First-principles data

1. C2/m Ga2O3(100)/P31c Si3N4(10-10) stack: r²SCAN+rVV10 work of separation 1.69 J/m², shortest distance across the interface 1.64 Å, potential step due to the interface dipole 0.198 eV
2. Fm-3m K2Pt(110)/I-42d CuGaS2(110) stack: r²SCAN+rVV10 work of separation 1.01 J/m², shortest distance across the interface 2.39 Å, potential step due to the interface dipole -2.47 eV
3. Pnnm RuAs2(001)/P63mc ZnO(10-10) stack: r²SCAN+rVV10 work of separation 1.68 J/m², shortest distance across the interface 1.97 Å, potential step due to the interface dipole 0.266 eV
4. P-6m2 NbN(10-10) on I41/amd TbPO4(100): r²SCAN+rVV10 with HSE06 band edges (remark: this method failed a lab check: a barrier's change between two metals on one substrate; 4f levels left out) electron Schottky barrier 4.38 eV, hole Schottky barrier 3.52 eV
5. amorphous P0.7Mg0.3O2.05 in contact with GaN: DFT-r2SCAN (remark: a learned potential made the glass) dielectric film density 2.06 g cm⁻³, insulator's high-frequency relative permittivity ε_∞ 2.02
6. Pm-3n Nb3Ge(110)/P-4m2 AlInAs2(100) [zincblende (110)] stack: r²SCAN+rVV10 shortest distance across the interface 2.57 Å, potential step due to the interface dipole -1.13 eV
7. La0.5Y0.5Al0.5In0.5O3/SrTi0.75Zr0.25O3 heterostructure, pseudomorphic on NdGaO3(001): a dielectric-dependent hybrid + spin-orbit coupling (remark: this method failed a lab check: barrier for electrons) CBM of SrTi0.75Zr0.25O3 relative to La0.5Y0.5Al0.5In0.5O3 -2.63 eV
8. P21/c SrBiO3(011) on P63/mmc MoTe2(0001): r²SCAN+rVV10 with HSE06 band edges VBM of SrBiO3 relative to MoTe2 0.618 eV, CBM of SrBiO3 relative to MoTe2 0.499 eV
9. P4/nmm SrHCl(001)/R-3m RbErS2(0001) stack: r²SCAN+rVV10 work of separation 0.101 J/m², shortest distance across the interface 3.70 Å, potential step due to the interface dipole 0.317 eV
10. GaS on HfSe3: r²SCAN+rVV10 with HSE06 band edges (remark: this method failed a lab check: barrier for holes) VBM of HfSe3 relative to GaS 1.13 eV
11. SnSe2 on BiBrTe: r²SCAN+rVV10 binding energy E_b 12.1 meV/Å², interlayer separation 3.61 Å, interface dipole barrier 0.0583 eV
12. Ba(110)/Al-terminated V2AlC(0001) interface: r²SCAN+rVV10 work of separation 1.48 J/m², effective work of adhesion min(W_sep, 2γ_metal) 0.798 J/m², contact angle 0 degrees, interface spacing 2.87 Å
13. Al0.25Ga0.75N/GaN on Al0.25Ga0.75N(0001): HSE06 + spin-orbit coupling CBM of GaN relative to Al0.25Ga0.75N -0.284 eV, calculated energy gap of Al0.25Ga0.75N 3.77 eV, calculated energy gap of GaN 3.26 eV; vs lab value: the interface of GaN with Al0.25Ga0.75N: conduction band offset = 0.36 eV (in size)
14. P4/mbm RbAlF4(001) on P21/c TaON(100): r²SCAN+rVV10 with HSE06 band edges VBM of RbAlF4 relative to TaON 0.599 eV, CBM of RbAlF4 relative to TaON 7.18 eV
15. P63/mmc Cr2AlC(0001)/P4/nmm SnO(001) Schottky contact: r²SCAN+rVV10 with HSE06 band edges (remark: this method failed a lab check: a barrier's change between two metals on one substrate) electron Schottky barrier -0.0634 eV, hole Schottky barrier 0.306 eV
16. Fm-3m SrF2(110)/I-42d CuGaTe2(110) stack: r²SCAN+rVV10 work of separation 0.584 J/m², shortest distance across the interface 1.93 Å, potential step due to the interface dipole -1.84 eV
17. bilayer with WTeSe on top of MgAl2Se4: r²SCAN+rVV10 with HSE06 band edges CBM of WTeSe relative to MgAl2Se4 -0.618 eV
18. Fm-3m Pt(111)/Pnma SrCaSn(100) Schottky contact, fit 2: r²SCAN+rVV10 with HSE06 band edges (remark: this method failed a lab check: a barrier's change between two metals on one substrate) electron Schottky barrier 0.344 eV, hole Schottky barrier 0.275 eV
19. Na0.5K0.5NbO3/SrSnO3 heterostructure, pseudomorphic on SrSnO3(001): a dielectric-dependent hybrid + spin-orbit coupling (remark: this method failed a lab check: barrier for electrons) CBM of SrSnO3 relative to Na0.5K0.5NbO3 0.702 eV
20. Fm-3m SrTe(100) on P-3m1 La2O3(0001): r²SCAN+rVV10 work of separation 0.744 J/m², shortest distance across the interface 2.43 Å, potential step due to the interface dipole 0.184 eV
21. P63/mmc La(0001)/Im-3m Nb(110) stack: r²SCAN+rVV10 work of separation 2.81 J/m², shortest distance across the interface 2.83 Å, Φ(La) − Φ(Nb) -1.30 eV
22. Fm-3m Ag(111) on P-3m1 CaCd2P2(0001): r²SCAN+rVV10 (remark: this method failed a lab check: work of separation) work of separation 1.20 J/m²
23. P-3m1 Ag2BaS2(0001) on F-43m SiGe(110): r²SCAN+rVV10 with HSE06 band edges VBM of Ag2BaS2 relative to SiGe -0.777 eV, CBM of Ag2BaS2 relative to SiGe 0.201 eV
24. P2/c GdTaO4(001)/Pnma YScO3(100) stack: r²SCAN+rVV10 work of separation 1.80 J/m², shortest distance across the interface 2.15 Å, potential step due to the interface dipole 0.807 eV